Computed values

Formula & Symmetry & System & Functional & Average DOS within approximately ±0.2 eV of the Fermi level [states/eV per atom] & Largest on-site spin moment [Bohr magnetons] \\
\hline
VHfAs$_{2}$Cl$_{2}$ & P2/m & at 0.5 GPa & DFT-LDA & 0.627 & 0.039 \\